Calculated properties

[r²SCAN] InAgCuCe [F-43m, no. 216], neutral vacant Cu site (Va(Cu)): vacancy-induced change in total magnetic moment = 0.00 Bohr magnetons
[r²SCAN+rVV10] defect chalcopyrite Al2CdSe4, neutral vacant Cd site (Va(Cd)): vacancy-induced change in total magnetic moment = 2 Bohr magnetons
[r²SCAN] BiLa3S6 [P2_1/m, no. 11], neutral vacant Bi site (Va(Bi)): vacancy-induced change in total magnetic moment = 1 Bohr magnetons
[r²SCAN+U] zinc blende CoO, neutral vacant O site (Va(O)): vacancy-induced change in total magnetic moment = 0.00 Bohr magnetons